Computed values

Q: What does PBEsol give for BaMgSb (I4/mmm)?
A: The formation energy from the elements is -0.8 eV atom⁻¹.

Task: estimate the RPA@r2SCAN result for Pd2NiSn (Fm-3m).
Answer: formation energy from the elements -0.4 eV atom⁻¹

Q: What does vdW-DF-C09 give for In7P2AsSb4 (R3m) (remark: doubtful: it includes the strain energy of another functional's geometry)?
A: The formation energy from the elements is -0.1 eV atom⁻¹.

Q: What does optB88-vdW give for FeCo5 (P-62m) (remark: doubtful: it includes the strain energy of another functional's geometry)?
A: The formation energy from the elements is 0.0 eV atom⁻¹.